ωB97X-D3(BJ) gives gaseous SnMe3Cl⁺ (doublet, cation of: chlorotrimethyltin) a highest Hirshfeld spin population on one methyl ligand of 0.71 and a Hirshfeld spin population on the Cl atom of 0.05.
r²SCAN+rVV10 gives the reaction O-H* + MoO2Cl2 → O-MoO2Cl* + HCl at a full inhibitor layer of aniline (bound by aniline + OH* → C6H6N* + H2O; 2.7 per nm²), less one molecule per cell, on amorphous MoO3 with 4.1 × 10¹⁴ OH/cm² (model of Mo native oxide) (supercell area of 1.46 nm²) (remark: not checked against measurements; one patch of a glass that a learned potential made) a reaction energy (from the separated reactants to the separated products) of -0.23 eV.
RPBE//rev-vdW-DF2 predicts that (CH3)3CNH2_ads → (CH3)3CNH_ads + H_ads on silicon-terminated Mo5Si3(110) (remark: not checked against measurements) has a reaction energy (each species adsorbed separately) of -0.62 eV.
HSE06 gives Nb on C's site in 4H-SiC (P63mc) (4H polytype, quasi-cubic (k) C site, charge +1, Nb relaxed off the site) (remark: from a small supercell, whose images affect the defect strongly) an on-site force constant of Nb (softest direction) of 19.9 eV/Å², an on-site force constant of Nb (intermediate direction) of 30.6 eV/Å² and an on-site force constant of Nb (stiffest direction) of 38.8 eV/Å².
rev-vdW-DF2//r²SCAN+rVV10 predicts that the reaction O-H* + Ru(EtCp)2 → O-Ru(EtCp)* + EtCpH (Ru(EtCp)2 = bis(ethylcyclopentadienyl)ruthenium) on methylated amorphous SiO2 (a model of SiOCH), with 2.8 Si-CH3 and 1.4 OH per nm² (1.45 nm² cell) (remark: not checked against measurements; one patch of a glass that a learned potential made; the slab may have a lower form) has a reaction energy (from the separated reactants to the adsorbed products) of 0.27 eV, a reaction energy (from the separated reactants to the separated products) of 1.89 eV and a desorption energy of the gaseous product of 1.62 eV.
B2GP-PLYP-D3(BJ)//ωB97X-D3(BJ) predicts that the gas-phase dissociative ionization e⁻ + SnMe3(OSiH3) → SnMe3⁺ + SiH3O + 2 e⁻ (remark: not checked against measurements) has a thermochemical threshold energy at 0 K of 10.76 eV.
DD-r²SCAN predicts that the hydrogen-germanium pair (H_i–Ge_Ga) in wurtzite gallium(III) nitride (total spin moment of 0 μB in the +2 charge state and 1 μB in the +1 charge state, with a metastable structure in the +2 charge state) (remark: one charge is never the lowest (negative U); the pair isn't bound at some charges; such barriers missed their lab check, and real ones can be far lower) has a classical capture barrier from the configuration-coordinate curves (hole capture at charge +1) of 0.62 eV.
LAK on r²SCAN geometries gives an O atom (bonded to 2 In and 2 Zn; 3.28 Å from the defect) at an O vacancy holding one H (charge -1; as H on metal; the missing O was bonded to 1 In and 3 Zn; nearest metals Zn at 1.8 Å, Zn at 2.1 Å, In at 2.2 Å, Zn at 2.4 Å and Zn at 3.3 Å) in a-InZnO (In:Zn = 1:1) (remark: such values missed their lab check; a learned potential made the glass; it may ionize in a larger cell; metals trap two of the electrons, and in HSE06 such forms are almost never as stable as charge +1) a quadrupole coupling C_Q of ¹⁷O of 1.31 MHz.
r²SCAN gives cation-codoped polar orthorhombic HfO2 containing In (6.25% of cation sites) and Nb (6.25% of cation sites) (fully relaxed, one Hf28In2Nb2O64 SQS, uniform switching through the tetragonal P4_2/nmc structure) (remark: the same calculation in r2SCAN+rVV10 missed its lab check; the tetragonal structure is distorted; real films switch at far lower fields) an intrinsic coercive field from the path's steepest slope (forward) of 16.8 MV/cm and an intrinsic coercive field from the path's steepest slope (backward) of 17.6 MV/cm.
LAK on r²SCAN geometries gives an In atom (with a share of the trapped electrons; neighbours O at 2.14, 2.28 and 2.31 Å; nearest metal In at 3.00 Å; 2.92 Å from the defect) at an O vacancy holding one H (charge -1; as H on metal; the missing O was bonded to 4 In; nearest metals In at 1.9 Å, In at 2.4 Å, In at 2.7 Å, In at 2.9 Å and In at 3.5 Å) in amorphous multicomponent oxide with In, Ga and Zn cations in a mole ratio of 2:1:1 (remark: such values missed their lab check, which had only other elements; a learned potential made the glass; it may ionize in a larger cell; metals trap two of the electrons, and in HSE06 such forms are almost never as stable as charge +1) a quadrupole coupling C_Q of ¹¹⁵In of -287 MHz and a field-gradient asymmetry η of 0.82.
r²SCAN-D4//ωB97X-D3(BJ) gives the gas-phase dissociative electron attachment e⁻ + nPrNH2 → NH2CH2CH2 + CH3⁻ (parent molecule: propylamine) (remark: not checked against measurements) a thermochemical threshold energy at 0 K of 3.54 eV.
r²SCAN+rVV10 gives a full inhibitor layer of (dimethylamino)dimethyl(octyl)silane (bound by SiMe2(nOct)(NMe2) + H* → SiC10H23* + C2H7N) on amorphous Al2O3 with 7.2 OH per nm² (1.11 nm² cell, 2.7 molecules per nm²) (remark: one patch of a glass that a learned potential made; the slab has a lower form) a diameter of the widest opening once the most weakly held molecule is removed of 1.2 Å, a fraction of the surface covered by the molecules' van der Waals spheres of 1, a diameter of the widest opening of 0.2 Å and a mean height of the molecules' top atoms above the surface of 8.6 Å.
LAK gives Au3Y (Pmmn, no. 59) (r²SCAN geometry, a < c < b setting) a ballistic conductance per area (across the (001) plane) of 0.366 ×10¹⁵ S/m², a ballistic conductance per area (across the (100) plane) of 0.411 ×10¹⁵ S/m², a ballistic conductance per area (across the (010) plane) of 0.454 ×10¹⁵ S/m², a ballistic conductance per area (across the (110) plane) of 0.430 ×10¹⁵ S/m², a ballistic conductance per area (across the (101) plane) of 0.412 ×10¹⁵ S/m² and a ballistic conductance per area (across the (011) plane) of 0.422 ×10¹⁵ S/m².
LDA predicts that SrHfO3 in the perovskite structure with 1 Ga and 1 F substituting for Hf and O, respectively, per 8 f.u. (lowest-energy config. found, stress = 0, SG P1, pseudocubic a ≤ b ≤ c) (remark: the same calculation in r2SCAN+rVV10 missed its lab check) has a soft-mode frequency along a of 200 cm-1, a soft-mode frequency along b of 203 cm-1, a soft-mode frequency along c of 189 cm-1, a soft-mode share of the ionic permittivity along a of 0.11, a soft-mode share of the ionic permittivity along b of 0.10 and a soft-mode share of the ionic permittivity along c of 0.16.
CCSD(T)//ωB97X-D3(BJ) gives the gas-phase dissociation B(OEt)2 → B(OEt) + OEt (remark: not checked against measurements; a structure keeps a stray imaginary mode) a bond dissociation energy at 0 K of 3.55 eV.
transition-state theory on rev-vdW-DF2//r²SCAN+rVV10 gives the reaction Hf(NMe2)4 → Hf(NMe2)3* + NMe2* (Hf(NMe2)4 = tetrakis(dimethylamido)hafnium) at a full inhibitor layer of benzotriazole (bound by benzotriazole → C6H4N3* + ½ H2; 4.7 per nm²), less one molecule per cell, on clean copper (111) surface (surface cell area 1.48 nm², p = 10 Pa) (remark: not checked against measurements; from a constrained structure, not a true saddle; the final products' energy is unknown; the inhibitors move aside, over an unknown barrier; with estimated vibrations) a log10 of the net rate per site in s⁻¹, ignoring competing reactions (150 °C) of -36.3, a log10 of the net rate per site in s⁻¹, ignoring competing reactions (250 °C) of -30.4 and a log10 of the net rate per site in s⁻¹, ignoring competing reactions (350 °C) of -26.4.
rev-vdW-DF2 predicts that one Cu atom filling a single Al vacancy 2.1 Å beneath the Al/Co-terminated (110) facet of CoAl (remark: this method missed its lab check on pure metals) has a substitution energy (Cu taken from solid Cu, Al returned to solid Al) of 1.86 eV and a segregation energy (from the like site 4.1 Å deep, negative if this site is favored) of 0.06 eV.
HISS gives amorphous gallium zinc oxide (2:1 Ga:Zn) with one O replaced by N (at the position of a host O atom formerly bound to Ga (1.84 Å), Ga (1.86 Å) and Ga (1.89 Å)) (remark: a learned potential made the glass; not checked against measurements, and a related check on crystals missed; one site in one model) a transition level below conduction band (+1/-1) of 1.61 eV and a transition level above valence band (+1/-1) of 2.19 eV.
PBEsol predicts that antisite disorder in Mo3Al (Pm-3n) (long-range order parameter 0.00, where 1 is ordered and 0 random) has a root-mean-square displacement of the atoms from their lattice sites of 0.07 Å and a largest principal strain against the perfect crystal at equal volume (in any cell, uncertain by up to 2 points) of 0.5 %.
PBEsol on r²SCAN+rVV10 geometries predicts that RP-phase Sr4Ti3O10 co-doped with 1 La at the Sr site and 1 Al at the Ti site per 2 f.u. (lowest arrangement found, stress-free, space group C2, the ideal Ruddlesden-Popper cell's axes a ≤ b) (remark: not checked against measurements) has a mean Born effective charge of O along a of -2.97 e, a mean Born effective charge of O along b of -2.92 e and a mean Born effective charge of O along c of -2.77 e.
optB88-vdW//r²SCAN+rVV10 gives the reaction Ru(tmm)(CO)3 → RuC7H6O3* (in which its C bonds to the surface's O; Ru(tmm)(CO)3 = tricarbonyl(trimethylenemethane)ruthenium) on hydroxylated monoclinic ZrO2(-111), with 4.5 bridging OH per nm² (1.33 nm² cell) (remark: not checked against measurements) a reaction energy (from the separated reactants to the adsorbed products, with the surface annealed) of -0.47 eV.
r²SCAN+rVV10 gives the reaction InCl* + 2 F* → In vacancy + InF2Cl(g) at a top In atom (originally bonded to 6 F) on InF3(01-12) facet (cell area 1.17 nm²) (remark: not checked against measurements) a desorption energy of the etch product of 4.74 eV.
PBEsol with spin–orbit coupling + Boltzmann transport gives face-centred cubic iridium with a clean, flat (100) surface (1×1 lateral periodicity) (remark: the same calculation in r2SCAN missed its lab check) a diffuseness 1 - p of electron scattering (share of drift momentum lost, 0 if specular) of 0.275, an added resistivity times thickness per surface of a thick film of 2.12 μΩ cm nm, a diffuseness 1 - p of electron scattering (share of drift momentum lost, 0 if specular) (before relaxation) of 0.274 and an added resistivity times thickness per surface of a thick film (if it were fully diffuse) of 7.69 μΩ cm nm.
r²SCAN predicts that Sb_Ga at the (111) intrinsic stacking fault in GaSb (gallium antimonide) (F-43m, no. 216) (defect charge of 0) (remark: not checked against measurements) has a segregation energy (on the site nearest the fault plane, negative if bound) of -0.220 eV and a change in the fault energy per 1% of sites (estimated for a dilute random solution) of -3.0 mJ/m².
r²SCAN+rVV10//rev-vdW-DF2 gives breakdown of CH3CCH2 already adsorbed on N/Ti-terminated TiN(100) into CH3* and CH2C* (remark: not checked against measurements) a reaction energy (each species adsorbed separately) of 0.72 eV.
r²SCAN+rVV10//rev-vdW-DF2 predicts that the reaction CH2CHCHC* → CHCHCHC* + H* on Al-terminated Al3Ti(110) (remark: not checked against measurements) has a reaction energy (each species adsorbed separately) of 0.08 eV.
HSE06 gives wurtzite-type AlN with gallium substituted on 66.7% of the cation sites (fully relaxed, single Ga32Al16N48 SQS, single domain) (remark: the same calculation in r2SCAN+rVV10 missed its lab check) a piezoelectric constant d33 of 3.2 pm/V, a piezoelectric constant d31 of -1.5 pm/V, a piezoelectric constant d15 of -3.0 pm/V and a piezoelectric constant d33,f of a clamped film (along c) of 2.41 pm/V.
rev-vdW-DF2 predicts that Hf_Mo in free-standing monolayer 2H-MoS2 (remark: a lower bound, as the guest's own compounds aren't counted; not checked against measurements) has a formation energy when neutral (Mo-rich, with Hf from hcp Hf) of -0.13 eV and a formation energy when neutral (S-rich, with Hf from hcp Hf) of -2.80 eV.
ωB97M-V//ωB97X-D3(BJ) predicts that the gas-phase dissociation Zn(allyl)⁺ → Zn + allyl⁺ (remark: not checked against measurements) has a dissociation energy at 0 K of 1.03 eV.
HSE06 predicts that polar orthorhombic (Pca21) Hf0.5Zr0.5O2 with Eu on 18.8% of the cation sites and compensating vacancies on 4.69% of the O sites (fully relaxed, one Hf13Zr13Eu6O61 special quasirandom structure (SQS), single-domain, x_1 along the long axis and x_3 along P, with P referenced to fluorite) (remark: not checked against measurements; the polar phase is strongly distorted; a more distorted form of the stress-free polar phase is lower) has a piezoelectric constant e33 of -0.46 C/m², a piezoelectric constant e31 of -0.22 C/m², a piezoelectric constant e32 of -0.46 C/m², a piezoelectric constant e15 of -0.02 C/m² and a piezoelectric constant e24 of 0.56 C/m².
rev-vdW-DF2//r²SCAN+rVV10 gives the reaction HfCl4 → HfCl3* + Cl* at a full inhibitor layer of (dimethylamino)trimethylsilane (bound by SiMe3(NMe2) → SiC5H14N* + ½ H2; 0.9 per nm²) on NiSi(010) (bare, space group Pnma, shortest axis b) (supercell area of 1.13 nm²) (remark: not checked against measurements; the slab has a lower form) a transition-state energy (relative to the separated reactants) of -0.92 eV, an activation barrier (from the adsorbed state) of 0.47 eV, a shift of the transition-state energy by the inhibitor (inhibited less uninhibited surface, each at its best site) of 0.39 eV and a reaction energy (from the separated reactants to the adsorbed products) of -1.29 eV.
DLPNO-CCSD(T)/CBS//B3LYP-D4 plus ωB97M-V/SMD solvation with no outer waters and a literature proton hydration energy predicts that the aqueous equilibrium [Te(OH)6] ⇌ [TeO(OH)5]⁻ + H⁺ (remark: the same calculation in ωB97M-V/SMD missed its lab check; the method's mean absolute error on like measurements is 4.4 log units) has a pKa at 25 °C of 8.9.